Calculated properties

## gaseous dichlorodioxochromium (CrO2Cl2), Cr atom (bonded to 2 O and 2 Cl), free gas-phase molecule
all-electron r²SCAN ΔSCF on r²SCAN+rVV10 geometries results
remark: less sure for a transition metal in a compound
core-level Cr 2p3/2 binding-energy shift (relative to Cr bonded to 6 C in gaseous Cr(CO)6): 5.12 eV